Compound	Case	Method	Remark	Result
adsorbate-free W(110)	surface W atom (bonded to 10 W, and to N and C of the adsorbate; 0.1 Å above the adsorbate-free surface's top heavy atom) beside reacted Hf(NMe2)4 (split into C8H23HfN4 (on W) and H (on W)), adsorption density 0.88 nm⁻²	PBEsol ΔSCF on r2SCAN+rVV10 geometries	its lab check passed, but had no case like this; other products may be lower	EB(W 4f7/2) (EF = 0, calibrated to one experimental line) 31.41 eV; W 4f7/2 CLS relative to the substrate component 0.02 eV
monoclinic HfO2(010) between W(110) electrodes with 5.6 more O per nm²	W atom (bonded to 1 O at 2.41 Å, 8 W at 2.57 to 3.22 Å and 1 Al at 2.69 Å; bonded to the added Al; in the electrode's outer plane) at Al on W's site (in the electrode's outer plane) in a stack	LAK ΔSCF on r2SCAN geometries	atoms' shifts narrowly missed their lab check; one small model of the interface	EB(W 4f7/2) relative to EF, calibrated to one measured peak 30.77 eV; W 4f XPS peak shift on the binding-energy scale, measured from the mean position inside the defect-free electrode -0.39 eV
W(110)/amorphous SiO2/W(110) with an excess of 1.8 O atoms nm⁻²	W atom (bonded to 2 O at 2.14 Å and 9 W at 2.64 to 3.20 Å; in the electrode's outer plane) in a stack	r2SCAN ΔSCF	atoms' shifts narrowly missed their lab check; one small model of the interface; the stack has a lower, rebuilt form	EB(W 4f7/2) relative to EF, calibrated to one measured peak 31.20 eV; W 4f CLS vs. mean BE inside the electrode 0.09 eV
amorphous SiO2 with 4.1 OH groups/nm²	W atom (in F4W; bonded to 4 F, and to 2 O of the surface) of the adsorbed product of the step O-H* + O-WF5* → (O)2WF4* + HF (earlier: WF6 binds at O-H and loses F as HF), adsorption density 0.69 nm⁻²	PBEsol ΔSCF on r2SCAN+rVV10 geometries	its lab check passed, but had no case like this; one small patch, and a learned potential made the glass; the surface is metastable, as it has a lower form; its calibration, in a metal, may not carry over; the product may have lower forms; less sure, as electrons probably drifted into a level that the hole pulls down; functionals disagree widely; less sure for a transition metal in a compound	W 4f7/2 binding energy (referenced to the vacuum level of the adsorbate-free surface, calibrated to one measured line) 42.87 eV